## MoF$_{6}$ on clean monoclinic HfO$_{2}$(001), coverage 0.95 per nm², reacted: split into MoF4 (on Hf and O) and 2 × F (on Hf), 2 Mo-F bonds opened
r²SCAN+rVV10 results
remark: not checked against measurements; the surface is metastable, as it has a lower form; other products may be lower
reactive adsorption energy from the gas (negative if exothermic): -5.73 eV

## F$_{2}$/Si(111):Cl, with each top-layer Si bonded to a single Cl, coverage 0.87 per nm², reacted: split into 2 × F (on Si), 1 F-F bond opened
r²SCAN+rVV10 results
remark: not checked against measurements; other products may be lower
reactive adsorption energy from the gas (negative if exothermic): -6.22 eV